Calculated properties

m-hafnium oxide, tungsten on the hafnium site, total spin moment of 2 μB in the -2 charge state and 1 μB in the -3 charge state, with a metastable structure in the -3 charge state / r2SCAN (remark: one charge is never the lowest (negative U); the same atoms are lower as another defect; one charge would lose its carrier to a band; one vibration describes it poorly; from an extrapolated curve; such values missed their lab check) / Huang-Rhys parameter for charge state -3, from the relaxed geometry of charge state -2 34
alpha-quartz silica, nitrogen at an interstitial site, total spin moment of 1 μB in the -2 charge state and 0 μB in the -3 charge state, with a metastable structure in the -3 charge state / DD-r2SCAN (remark: one charge is never the lowest (negative U); an unsure charge correction; one vibration describes it poorly; such values missed their lab check) / Huang-Rhys parameter for charge state -2, from the relaxed geometry of charge state -3 94 / effective phonon energy at charge -2, -2/-3 configuration coordinate 22 meV / Huang-Rhys parameter for charge state -3, from the relaxed geometry of charge state -2 65 / effective phonon energy at charge -3, -2/-3 configuration coordinate 30 meV / emission FWHM at 0 K for hole capture in charge state -3 0.55 eV
alpha-alumina, ruthenium on the aluminum site, total spin moment of 2 μB in the -3 charge state and 1 μB in the -4 charge state, with a metastable structure in the -3 charge state / HISS (remark: one charge is never the lowest (negative U); a lower electronic state was found; an unsure charge correction; one vibration describes it poorly; such values missed their lab check) / Huang-Rhys parameter for charge state -3, from the relaxed geometry of charge state -4 73 / effective phonon energy at charge -3, -3/-4 configuration coordinate 41 meV / Huang-Rhys parameter for charge state -4, from the relaxed geometry of charge state -3 43 / effective phonon energy at charge -4, -3/-4 configuration coordinate 50 meV / emission FWHM at 0 K for hole capture in charge state -4 0.56 eV
wurtzite aluminum nitride (P6$_{3}$mc, hexagonal), hydrogen at an interstitial site, total spin moment of 0 μB in the +1 charge state and 1 μB in the 0 charge state, with a metastable structure in the +1 charge state / HISS (remark: one charge is never the lowest (negative U); one vibration describes it poorly; such values missed their lab check) / Huang-Rhys parameter for charge state +1, from the relaxed geometry of charge state 0 18 / effective phonon energy at charge +1, +1/0 configuration coordinate 238 meV / effective phonon energy at charge 0, +1/0 configuration coordinate 73 meV